Computed values

crystal; functional; remark; energy penalty for substitutional occupancy by H relative to its most stable state there [eV]; energy of the H interstitial relative to the lowest-energy H configuration there [eV]
lattice diffusion of H in fcc Al; r2SCAN; this method missed its lab check; 0.32; 0.00